DFT results

* Zr migration in bulk Ru: r2SCAN meta-GGA (remark: this method missed its lab check) ΔE_sub of Zr relative to the most stable Zr state there 0.00 eV, energy of the Zr–vacancy pair on the Ru lattice sites above the Zr ground-state configuration there 2.40 eV